Relaxed structures from a DFT study of Ge substituting for Rh at the Σ5 (310)[001] symmetric tilt grain boundary in CsCl-type RhAl

They can include metastable forms and reference structures, such as a clean host or a free molecule. Learned potentials proposed many of the starting structures, and made any amorphous part.

A periodic cell (Al78GeRh77), relaxed in r2SCAN with the first 24 atoms held:
156
Lattice="8.9356 0 0 0 9.419 0 0 0 25.4271" pbc="T T T"
Rh 0 4.357 0
Rh 2.979 4.357 0
Rh 5.957 4.357 0
Al 1.489 8.92 0
Al 4.468 8.92 0
Al 7.446 8.92 0
Rh 0 1.324 1.293
Rh 2.979 1.324 1.293
Rh 5.957 1.324 1.293
Al 1.489 6.071 1.302
Al 4.468 6.071 1.302
Al 7.446 6.071 1.302
Al 1.489 3.238 1.938
Al 4.468 3.238 1.938
Al 7.446 3.238 1.938
Al 1.489 3.238 23.49
Al 4.468 3.238 23.49
Al 7.446 3.238 23.49
Rh 0 1.324 24.134
Rh 2.979 1.324 24.134
Rh 5.957 1.324 24.134
Al 1.489 6.071 24.125
Al 4.468 6.071 24.125
Al 7.446 6.071 24.125
Rh 0.001 7.96 2.062
Rh 2.978 7.959 2.064
Rh 5.958 7.96 2.062
Al 1.489 0.443 3.039
Al 4.466 0.443 3.038
Al 7.448 0.443 3.037
Rh 0 5.104 3.044
Rh 2.978 5.102 3.043
Rh 5.957 5.101 3.042
Al 1.489 7.057 3.949
Al 4.468 7.057 3.945
Al 7.446 7.058 3.946
Rh 0 2.347 3.994
Rh 2.978 2.349 4
Rh 5.955 2.35 4
Al 1.488 4.196 4.921
Al 4.466 4.198 4.925
Al 7.447 4.196 4.921
Rh -0.001 8.933 4.927
Rh 2.978 8.933 4.926
Rh 5.956 8.935 4.92
Al 1.488 1.413 5.843
Al 4.465 1.415 5.84
Al 7.446 1.414 5.839
Rh 2.98 6.109 5.827
Rh 5.957 6.105 5.824
Rh 8.932 6.111 5.828
Rh 2.981 3.29 6.816
Rh 5.955 3.294 6.819
Rh 8.932 3.283 6.795
Al 1.488 8.002 6.793
Al 4.481 8 6.785
Al 7.432 8.002 6.785
Rh 2.981 0.477 7.719
Rh 5.954 0.48 7.713
Rh 8.93 0.483 7.725
Al 1.485 5.187 7.691
Al 4.476 5.2 7.721
Al 7.441 5.196 7.718
Rh 2.998 7.075 8.623
Rh 5.957 7.058 8.649
Rh 8.911 7.085 8.624
Al 1.483 2.348 8.713
Al 4.474 2.34 8.713
Al 7.443 2.347 8.717
Rh 2.999 4.285 9.592
Rh 5.954 4.297 9.613
Rh 8.922 4.28 9.565
Al 1.49 9.012 9.6
Al 4.487 8.966 9.615
Al 7.408 9 9.597
Al 1.491 6.13 10.36
Rh 2.987 1.428 10.607
Rh 5.947 1.44 10.612
Rh 8.927 1.501 10.661
Al 4.496 6.149 10.731
Al 7.457 6.14 10.743
Rh 8.918 8.128 11.329
Al 4.473 3.326 11.402
Al 1.512 3.368 11.381
Al 7.426 3.374 11.405
Rh 2.964 8.051 11.367
Rh 5.963 8.069 11.397
Al 4.451 0.447 12.715
Al 1.488 0.55 12.714
Al 7.457 0.468 12.714
Rh 2.964 5.008 12.717
Rh 5.955 5.03 12.718
Ge 1.271 6.718 12.715
Al 4.477 3.326 14.029
Al 1.514 3.369 14.05
Al 7.431 3.377 14.027
Rh 5.968 8.07 14.03
Rh 2.966 8.051 14.059
Rh 8.921 8.13 14.1
Al 7.46 6.141 14.687
Al 4.499 6.151 14.7
Rh 2.991 1.428 14.822
Rh 5.951 1.44 14.818
Rh 8.931 1.502 14.77
Al 1.494 6.131 15.071
Rh 3.001 4.285 15.837
Rh 5.956 4.297 15.817
Al 1.494 9.011 15.828
Al 4.489 8.965 15.812
Al 7.41 9 15.832
Rh 8.925 4.281 15.866
Al 1.484 2.349 16.716
Al 4.476 2.34 16.716
Al 7.445 2.349 16.713
Rh 3.001 7.076 16.806
Rh 5.96 7.06 16.78
Rh 8.914 7.087 16.805
Rh 2.982 0.478 17.71
Rh 5.955 0.481 17.715
Rh 8.932 0.483 17.703
Al 1.486 5.188 17.738
Al 4.478 5.201 17.708
Al 7.443 5.197 17.711
Rh 2.983 3.291 18.613
Rh 5.957 3.295 18.61
Rh 8.934 3.284 18.634
Al 1.49 8.002 18.635
Al 4.482 8 18.643
Al 7.433 8.003 18.643
Al 1.489 1.414 19.586
Al 4.467 1.416 19.588
Al 7.447 1.415 19.59
Rh 2.981 6.109 19.601
Rh 5.958 6.106 19.604
Rh 8.933 6.112 19.6
Al 1.489 4.196 20.508
Al 4.467 4.198 20.503
Al 7.448 4.196 20.508
Rh 0 8.933 20.501
Rh 2.978 8.933 20.502
Rh 5.957 8.934 20.508
Rh 0 2.347 21.434
Rh 2.978 2.349 21.427
Rh 5.955 2.349 21.427
Al 1.489 7.057 21.479
Al 4.468 7.057 21.482
Al 7.447 7.057 21.482
Al 1.489 0.444 22.389
Al 4.466 0.444 22.39
Al 7.447 0.444 22.39
Rh 0 5.104 22.384
Rh 2.978 5.102 22.385
Rh 5.957 5.101 22.386
Rh 2.977 7.959 23.364
Rh 5.956 7.96 23.365
Rh 8.935 7.96 23.365

A periodic cell (Al78GeRh77), relaxed in r2SCAN with the first 24 atoms held:
156
Lattice="8.9356 0 0 0 9.419 0 0 0 25.4271" pbc="T T T"
Rh 0 4.357 0
Rh 2.979 4.357 0
Rh 5.957 4.357 0
Al 1.489 8.92 0
Al 4.468 8.92 0
Al 7.446 8.92 0
Rh 0 1.324 1.293
Rh 2.979 1.324 1.293
Rh 5.957 1.324 1.293
Al 1.489 6.071 1.302
Al 4.468 6.071 1.302
Al 7.446 6.071 1.302
Al 1.489 3.238 1.938
Al 4.468 3.238 1.938
Al 7.446 3.238 1.938
Al 1.489 3.238 23.49
Al 4.468 3.238 23.49
Al 7.446 3.238 23.49
Rh 0 1.324 24.134
Rh 2.979 1.324 24.134
Rh 5.957 1.324 24.134
Al 1.489 6.071 24.125
Al 4.468 6.071 24.125
Al 7.446 6.071 24.125
Rh -0.001 7.967 2.074
Rh 2.977 7.969 2.078
Rh 5.957 7.968 2.077
Al 1.488 0.458 3.058
Al 4.467 0.458 3.056
Al 7.447 0.458 3.058
Rh -0.001 5.115 3.056
Rh 2.977 5.115 3.055
Rh 5.957 5.115 3.055
Rh 2.976 2.367 4.016
Rh 5.957 2.367 4.017
Rh 8.935 2.369 4.023
Al 1.488 7.075 3.965
Al 4.467 7.076 3.965
Al 7.446 7.075 3.965
Al 1.488 4.227 4.944
Al 4.467 4.226 4.935
Al 7.445 4.226 4.944
Rh 2.976 8.958 4.957
Rh 5.958 8.958 4.957
Rh 8.934 8.96 4.966
Al 1.484 1.444 5.875
Al 4.467 1.442 5.865
Al 7.449 1.444 5.876
Rh 2.979 6.138 5.853
Rh 5.954 6.138 5.853
Rh 8.934 6.142 5.855
Rh 2.982 3.331 6.835
Rh 5.95 3.331 6.837
Al 1.493 8.031 6.832
Al 4.467 8.026 6.835
Al 7.44 8.031 6.833
Rh 8.933 3.339 6.854
Al 4.468 5.219 7.747
Rh 2.982 0.52 7.759
Rh 5.95 0.52 7.76
Rh 8.934 0.555 7.815
Al 1.489 5.251 7.751
Al 7.442 5.25 7.753
Al 1.499 2.437 8.721
Al 7.433 2.432 8.727
Rh 2.995 7.07 8.685
Rh 5.939 7.07 8.687
Rh 8.933 7.142 8.674
Al 4.463 2.389 8.757
Rh 2.978 4.342 9.647
Rh 5.953 4.339 9.65
Rh 8.934 4.43 9.638
Al 1.568 8.919 9.576
Al 7.366 8.93 9.582
Al 4.464 9.008 9.66
Rh 2.914 1.486 10.622
Rh 5.99 1.488 10.621
Ge 0.018 1.292 10.805
Al 1.476 6.219 10.822
Al 4.468 6.189 10.816
Al 7.455 6.217 10.823
Al 4.461 3.348 11.412
Al 1.5 3.432 11.393
Al 7.434 3.418 11.391
Rh 2.974 8.125 11.419
Rh 5.96 8.128 11.419
Rh -0.001 8.247 11.378
Al 4.47 0.499 12.727
Rh 8.935 4.994 12.743
Rh 2.987 5.063 12.752
Rh 5.95 5.059 12.75
Al 1.583 0.389 12.886
Al 7.359 0.392 12.88
Al 1.501 3.272 13.997
Al 4.471 3.295 14.014
Al 7.44 3.271 13.996
Rh 0.003 7.997 14.007
Rh 3.006 8.015 14.034
Rh 5.938 8.015 14.034
Al 1.495 6.111 14.678
Al 4.471 6.103 14.7
Al 7.444 6.111 14.677
Rh 0.004 1.385 14.783
Rh 2.998 1.399 14.833
Rh 5.945 1.399 14.833
Rh 2.977 4.25 15.783
Rh 5.964 4.25 15.783
Rh 0.002 4.25 15.775
Al 1.493 8.905 15.776
Al 4.471 8.914 15.803
Al 7.449 8.905 15.776
Al 1.488 2.312 16.692
Al 4.471 2.318 16.714
Al 7.452 2.312 16.693
Rh 0.003 7.016 16.745
Rh 2.981 7.012 16.756
Rh 5.96 7.012 16.756
Rh 0.002 0.442 17.665
Rh 2.978 0.438 17.685
Rh 5.963 0.438 17.685
Al 1.489 5.166 17.669
Al 4.47 5.165 17.673
Al 7.45 5.166 17.67
Rh 0.002 3.267 18.582
Rh 2.978 3.268 18.584
Rh 5.962 3.268 18.585
Al 1.49 7.962 18.599
Al 4.47 7.961 18.604
Al 7.449 7.962 18.599
Al 1.489 1.388 19.56
Al 4.469 1.387 19.562
Al 7.449 1.388 19.56
Rh 0.001 6.082 19.573
Rh 2.979 6.08 19.578
Rh 5.959 6.081 19.578
Al 1.49 4.18 20.487
Al 4.469 4.179 20.486
Al 7.448 4.18 20.487
Rh 0.001 8.912 20.474
Rh 2.979 8.91 20.481
Rh 5.959 8.91 20.481
Rh 0.001 2.333 21.409
Rh 2.979 2.333 21.409
Rh 5.958 2.333 21.41
Al 1.49 7.041 21.462
Al 4.469 7.04 21.463
Al 7.447 7.041 21.462
Al 1.49 0.436 22.376
Al 4.468 0.436 22.376
Al 7.447 0.436 22.376
Rh 0 5.093 22.373
Rh 2.979 5.092 22.375
Rh 5.957 5.092 22.375
Rh 0 7.956 23.351
Rh 2.978 7.956 23.352
Rh 5.958 7.956 23.352

A periodic cell (Al78GeRh77), relaxed in r2SCAN with the first 24 atoms held:
156
Lattice="8.9356 0 0 0 9.419 0 0 0 25.4271" pbc="T T T"
Rh 0 4.357 0
Rh 2.979 4.357 0
Rh 5.957 4.357 0
Al 1.489 8.92 0
Al 4.468 8.92 0
Al 7.446 8.92 0
Rh 0 1.324 1.293
Rh 2.979 1.324 1.293
Rh 5.957 1.324 1.293
Al 1.489 6.071 1.302
Al 4.468 6.071 1.302
Al 7.446 6.071 1.302
Al 1.489 3.238 1.938
Al 4.468 3.238 1.938
Al 7.446 3.238 1.938
Al 1.489 3.238 23.49
Al 4.468 3.238 23.49
Al 7.446 3.238 23.49
Rh 0 1.324 24.134
Rh 2.979 1.324 24.134
Rh 5.957 1.324 24.134
Al 1.489 6.071 24.125
Al 4.468 6.071 24.125
Al 7.446 6.071 24.125
Rh 0 7.965 2.074
Rh 2.977 7.966 2.067
Rh 5.96 7.966 2.067
Al 1.488 0.45 3.057
Al 4.468 0.451 3.054
Al 7.447 0.45 3.057
Rh -0.001 5.106 3.056
Rh 2.978 5.105 3.051
Rh 5.956 5.106 3.052
Al 4.468 7.079 3.939
Rh -0.001 2.356 4.029
Rh 2.976 2.353 4.021
Rh 5.959 2.353 4.021
Al 1.488 7.069 3.957
Al 7.447 7.069 3.957
Al 1.49 4.203 4.94
Al 4.467 4.197 4.943
Al 7.445 4.203 4.941
Rh -0.001 8.943 4.958
Rh 2.978 8.942 4.951
Rh 5.957 8.942 4.951
Rh -0.001 6.124 5.842
Rh 3.001 6.132 5.823
Rh 5.934 6.131 5.824
Al 1.482 1.424 5.882
Al 4.467 1.415 5.872
Al 7.452 1.424 5.882
Al 1.487 8.007 6.841
Al 4.467 8.002 6.843
Al 7.447 8.007 6.842
Rh 0 3.339 6.899
Rh 2.979 3.297 6.851
Rh 5.955 3.297 6.852
Al 1.589 5.259 7.642
Al 7.345 5.258 7.643
Rh 2.981 0.474 7.758
Rh 5.953 0.473 7.758
Rh 8.935 0.476 7.77
Al 4.467 5.206 7.78
Rh 0 6.996 8.69
Rh 2.98 7.07 8.705
Rh 5.954 7.069 8.705
Al 1.5 2.303 8.758
Al 7.434 2.304 8.759
Al 4.466 2.373 8.76
Ge 0.001 4.479 9.488
Rh 2.926 4.319 9.65
Rh 6.005 4.318 9.651
Al 1.483 8.947 9.671
Al 7.45 8.947 9.671
Al 4.467 9.005 9.657
Rh 8.934 1.357 10.693
Rh 2.969 1.484 10.655
Rh 5.964 1.483 10.655
Al 4.466 6.176 10.788
Al 1.551 6.202 10.898
Al 7.383 6.201 10.896
Al 1.402 3.359 11.41
Al 4.465 3.383 11.396
Al 7.53 3.359 11.409
Rh 8.934 8.025 11.435
Rh 3.001 8.134 11.434
Rh 5.933 8.134 11.435
Al 1.471 0.485 12.737
Al 4.468 0.512 12.738
Al 7.465 0.484 12.738
Rh 5.957 5.051 12.748
Rh 2.977 5.052 12.751
Rh 0 5.112 12.855
Al 1.478 3.335 14.027
Al 4.47 3.323 14.018
Al 7.461 3.335 14.026
Rh 0.002 8.061 14.018
Rh 2.98 8.072 14.016
Rh 5.959 8.072 14.017
Al 1.498 6.161 14.705
Al 4.469 6.157 14.671
Al 7.439 6.162 14.704
Rh 0.002 1.432 14.812
Rh 2.978 1.436 14.8
Rh 5.961 1.437 14.8
Rh 0.001 4.281 15.82
Rh 2.982 4.287 15.787
Rh 5.956 4.287 15.786
Al 1.49 8.951 15.78
Al 4.469 8.951 15.777
Al 7.449 8.952 15.78
Al 1.489 2.341 16.699
Al 4.469 2.339 16.692
Al 7.449 2.341 16.698
Rh 2.981 7.049 16.75
Rh 5.958 7.049 16.75
Rh 0.002 7.053 16.755
Rh 0.001 0.466 17.683
Rh 2.98 0.467 17.678
Rh 5.958 0.467 17.677
Al 1.491 5.197 17.679
Al 4.469 5.196 17.672
Al 7.446 5.197 17.679
Rh 0.001 3.289 18.593
Rh 2.981 3.291 18.582
Rh 5.957 3.29 18.582
Al 1.491 7.988 18.601
Al 4.469 7.988 18.6
Al 7.446 7.988 18.601
Al 1.49 1.408 19.561
Al 4.468 1.408 19.56
Al 7.447 1.408 19.562
Rh 0 6.104 19.579
Rh 2.979 6.102 19.578
Rh 5.956 6.102 19.578
Al 1.49 4.195 20.486
Al 4.468 4.195 20.485
Al 7.446 4.195 20.486
Rh 0 8.927 20.481
Rh 2.979 8.927 20.48
Rh 5.957 8.927 20.48
Rh 0 2.346 21.413
Rh 2.979 2.346 21.41
Rh 5.956 2.345 21.41
Al 1.489 7.053 21.464
Al 4.468 7.053 21.464
Al 7.447 7.053 21.464
Al 1.489 0.444 22.375
Al 4.468 0.444 22.375
Al 7.447 0.444 22.375
Rh 0 5.101 22.374
Rh 2.979 5.1 22.374
Rh 5.957 5.1 22.374
Rh -0.001 7.96 23.353
Rh 2.978 7.96 23.352
Rh 5.956 7.96 23.352

A periodic cell (Al78GeRh77), relaxed in r2SCAN with the first 24 atoms held:
156
Lattice="8.9356 0 0 0 9.419 0 0 0 25.4271" pbc="T T T"
Rh 0 4.357 0
Rh 2.979 4.357 0
Rh 5.957 4.357 0
Al 1.489 8.92 0
Al 4.468 8.92 0
Al 7.446 8.92 0
Rh 0 1.324 1.293
Rh 2.979 1.324 1.293
Rh 5.957 1.324 1.293
Al 1.489 6.071 1.302
Al 4.468 6.071 1.302
Al 7.446 6.071 1.302
Al 1.489 3.238 1.938
Al 4.468 3.238 1.938
Al 7.446 3.238 1.938
Al 1.489 3.238 23.49
Al 4.468 3.238 23.49
Al 7.446 3.238 23.49
Rh 0 1.324 24.134
Rh 2.979 1.324 24.134
Rh 5.957 1.324 24.134
Al 1.489 6.071 24.125
Al 4.468 6.071 24.125
Al 7.446 6.071 24.125
Rh 0.008 7.957 2.072
Rh 2.986 7.957 2.07
Rh 5.965 7.957 2.068
Al 1.5 0.437 3.046
Al 4.476 0.437 3.045
Al 7.457 0.438 3.045
Rh 0.008 5.09 3.042
Rh 5.965 5.094 3.05
Rh 2.987 5.095 3.051
Rh 0.017 2.334 4.012
Rh 2.995 2.334 4.011
Rh 5.974 2.335 4.012
Al 1.506 7.044 3.955
Al 4.484 7.046 3.955
Al 7.462 7.045 3.953
Al 1.509 4.179 4.931
Al 4.487 4.181 4.933
Al 7.466 4.18 4.931
Rh 0.021 8.917 4.944
Rh 2.999 8.917 4.939
Rh 5.981 8.918 4.935
Rh 0.023 6.084 5.829
Rh 3.005 6.092 5.841
Rh 5.985 6.089 5.841
Al 1.512 1.39 5.864
Al 4.493 1.389 5.862
Al 7.476 1.392 5.859
Rh 0.026 3.266 6.836
Rh 3.009 3.266 6.825
Rh 5.987 3.27 6.831
Al 1.514 7.976 6.811
Al 4.514 7.98 6.801
Al 7.475 7.975 6.81
Rh 3.009 0.444 7.743
Rh 6.006 0.446 7.74
Al 1.517 5.168 7.706
Al 4.512 5.178 7.731
Al 7.475 5.175 7.734
Rh 0.031 0.441 7.761
Rh 3.037 7.047 8.64
Al 1.52 2.31 8.72
Al 4.514 2.296 8.72
Al 7.476 2.309 8.728
Rh 6.01 7.033 8.677
Rh 0.025 7.052 8.677
Rh 3.037 4.227 9.59
Rh 0.017 4.28 9.619
Rh 5.991 4.252 9.622
Al 4.557 8.954 9.596
Al 1.483 8.928 9.692
Al 7.537 8.911 9.726
Al 1.595 6.041 10.4
Rh 0.044 1.411 10.62
Rh 3.016 1.401 10.63
Rh 6.004 1.4 10.642
Al 4.536 6.112 10.706
Al 7.486 6.153 10.728
Rh 3.074 8.037 11.335
Al 1.533 3.315 11.392
Al 4.502 3.307 11.408
Al 7.463 3.305 11.402
Rh 6 8.038 11.414
Ge 1.205 7.149 12.485
Al 4.439 0.495 12.724
Al 7.45 0.54 12.711
Al 1.465 0.621 12.727
Rh 8.919 4.988 12.69
Rh 2.966 5.072 12.688
Rh 5.951 5.083 12.682
Al 1.478 3.376 14.034
Al 4.431 3.39 14.024
Al 7.384 3.368 14.027
Rh 2.896 8.129 14.03
Rh 5.91 8.14 14.014
Rh 8.84 8.217 14.043
Al 4.443 6.205 14.653
Al 7.392 6.203 14.663
Rh 2.946 1.495 14.818
Rh 5.908 1.496 14.812
Rh 8.888 1.512 14.833
Al 1.459 6.174 14.872
Rh 2.956 4.34 15.81
Rh 5.92 4.345 15.795
Rh 8.895 4.344 15.787
Al 1.442 9.041 15.821
Al 4.437 9.013 15.805
Al 7.355 9.039 15.842
Al 1.457 2.392 16.71
Al 4.439 2.389 16.71
Al 7.405 2.393 16.71
Rh 8.883 7.106 16.75
Rh 2.948 7.109 16.755
Rh 5.917 7.096 16.754
Rh 2.948 0.511 17.696
Rh 5.916 0.514 17.706
Rh 8.899 0.511 17.701
Al 1.455 5.235 17.692
Al 4.44 5.238 17.688
Al 7.413 5.236 17.682
Rh 2.952 3.325 18.598
Rh 5.93 3.328 18.598
Rh 8.908 3.328 18.593
Al 1.458 8.025 18.61
Al 4.444 8.024 18.618
Al 7.411 8.024 18.619
Al 1.466 1.439 19.575
Al 4.441 1.442 19.581
Al 7.422 1.44 19.578
Rh 2.954 6.136 19.577
Rh 5.934 6.133 19.584
Rh 8.911 6.135 19.581
Al 1.471 4.222 20.492
Al 4.448 4.222 20.494
Al 7.429 4.222 20.493
Rh 2.958 8.952 20.487
Rh 5.937 8.953 20.494
Rh 8.916 8.951 20.49
Rh 2.962 2.366 21.421
Rh 5.942 2.367 21.42
Rh 8.92 2.366 21.418
Al 1.474 7.071 21.469
Al 4.452 7.071 21.47
Al 7.432 7.071 21.472
Al 1.481 0.453 22.38
Al 4.457 0.454 22.38
Al 7.438 0.454 22.38
Rh 2.97 5.114 22.375
Rh 5.949 5.112 22.377
Rh 8.927 5.112 22.376
Rh 2.97 7.965 23.358
Rh 5.949 7.966 23.359
Rh 8.927 7.965 23.359

A periodic cell (Al78GeRh77), relaxed in r2SCAN with the first 24 atoms held:
156
Lattice="8.9356 0 0 0 9.419 0 0 0 25.4271" pbc="T T T"
Rh 0 4.357 0
Rh 2.979 4.357 0
Rh 5.957 4.357 0
Al 1.489 8.92 0
Al 4.468 8.92 0
Al 7.446 8.92 0
Rh 0 1.324 1.293
Rh 2.979 1.324 1.293
Rh 5.957 1.324 1.293
Al 1.489 6.071 1.302
Al 4.468 6.071 1.302
Al 7.446 6.071 1.302
Al 1.489 3.238 1.938
Al 4.468 3.238 1.938
Al 7.446 3.238 1.938
Al 1.489 3.238 23.49
Al 4.468 3.238 23.49
Al 7.446 3.238 23.49
Rh 0 1.324 24.134
Rh 2.979 1.324 24.134
Rh 5.957 1.324 24.134
Al 1.489 6.071 24.125
Al 4.468 6.071 24.125
Al 7.446 6.071 24.125
Rh 0 7.96 2.08
Rh 2.978 7.96 2.077
Rh 5.958 7.96 2.077
Al 1.49 0.443 3.053
Al 4.468 0.442 3.052
Al 7.446 0.443 3.054
Rh 0 5.099 3.056
Rh 2.978 5.103 3.059
Rh 5.957 5.103 3.06
Rh 0 2.348 4.022
Rh 2.977 2.349 4.015
Rh 5.959 2.349 4.016
Al 1.488 7.052 3.969
Al 4.468 7.053 3.968
Al 7.447 7.052 3.969
Al 1.488 4.199 4.948
Al 4.468 4.199 4.946
Al 7.447 4.198 4.948
Rh 0 8.926 4.957
Rh 2.978 8.927 4.95
Rh 5.957 8.927 4.95
Al 1.491 1.411 5.864
Al 4.468 1.416 5.85
Al 7.444 1.411 5.864
Rh 0 6.105 5.872
Rh 2.975 6.104 5.865
Rh 5.961 6.104 5.865
Rh 2.978 3.29 6.847
Rh 5.957 3.29 6.847
Al 1.487 7.983 6.834
Al 4.468 7.981 6.83
Al 7.449 7.983 6.834
Rh 0 3.293 6.862
Rh 2.994 0.473 7.737
Rh 5.941 0.473 7.737
Rh 0 0.468 7.751
Al 1.486 5.197 7.768
Al 4.468 5.193 7.758
Al 7.45 5.196 7.768
Al 1.49 2.342 8.742
Al 4.468 2.33 8.74
Al 7.447 2.342 8.743
Rh 2.973 7.045 8.697
Rh 5.962 7.045 8.698
Rh -0.001 7.077 8.779
Rh 2.989 4.271 9.643
Rh 5.947 4.271 9.644
Al 1.547 8.996 9.567
Al 7.389 8.995 9.57
Rh 0 4.297 9.676
Al 4.468 8.941 9.68
Rh 0.001 1.341 10.647
Rh 2.974 1.431 10.648
Rh 5.962 1.43 10.649
Al 1.544 6.077 10.744
Al 7.391 6.078 10.743
Al 4.468 6.181 10.795
Al 1.49 3.312 11.423
Al 4.467 3.335 11.424
Al 7.445 3.312 11.423
Rh 2.891 8.07 11.404
Rh 6.043 8.07 11.405
Ge 0.005 8.165 11.542
Al 4.467 0.494 12.726
Rh -0.001 5.019 12.723
Rh 2.977 5.07 12.722
Rh 5.958 5.07 12.72
Al 1.562 0.645 12.808
Al 7.374 0.644 12.807
Rh 0 8.088 13.933
Al 1.507 3.361 14.036
Al 4.468 3.361 14.034
Al 7.429 3.361 14.036
Rh 2.967 8.11 14.001
Rh 5.969 8.109 14.001
Al 1.498 6.173 14.659
Al 4.468 6.193 14.653
Al 7.437 6.172 14.659
Rh 0.001 1.467 14.807
Rh 2.99 1.468 14.829
Rh 5.947 1.468 14.829
Rh 0 4.315 15.781
Rh 2.982 4.321 15.793
Rh 5.954 4.321 15.793
Al 1.484 8.98 15.769
Al 4.468 8.969 15.781
Al 7.452 8.981 15.77
Al 1.49 2.368 16.705
Al 4.468 2.373 16.717
Al 7.446 2.369 16.705
Rh 0 7.076 16.703
Rh 2.977 7.074 16.735
Rh 5.959 7.075 16.735
Rh 0 0.486 17.672
Rh 2.978 0.487 17.677
Rh 5.958 0.487 17.677
Al 1.489 5.22 17.669
Al 4.468 5.224 17.675
Al 7.447 5.22 17.669
Rh 0 3.311 18.584
Rh 2.978 3.311 18.588
Rh 5.958 3.311 18.588
Al 1.488 8.005 18.587
Al 4.468 8.005 18.594
Al 7.448 8.005 18.587
Al 1.49 1.422 19.56
Al 4.468 1.421 19.561
Al 7.446 1.422 19.56
Rh 0 6.123 19.56
Rh 2.976 6.12 19.571
Rh 5.958 6.12 19.571
Al 1.488 4.211 20.485
Al 4.468 4.211 20.486
Al 7.447 4.211 20.485
Rh -0.001 8.939 20.472
Rh 2.978 8.939 20.475
Rh 5.957 8.939 20.475
Rh -0.001 2.356 21.409
Rh 2.978 2.356 21.41
Rh 5.957 2.356 21.411
Al 1.488 7.063 21.46
Al 4.467 7.063 21.461
Al 7.447 7.063 21.46
Al 1.489 0.449 22.372
Al 4.467 0.449 22.372
Al 7.446 0.45 22.372
Rh 0 5.109 22.368
Rh 2.978 5.108 22.371
Rh 5.957 5.108 22.371
Rh 2.977 7.963 23.351
Rh 5.956 7.963 23.351
Rh 8.934 7.963 23.351
